DFT results

Compound, Symmetry, System, Method, Volume [Å³ per atom]
rhombohedral ordered Sc0.8In0.2N, R-3m, -, r2SCAN, 11.7
Hf3Nb3C4, P3m1, at 12 GPa, r2SCAN, 13.3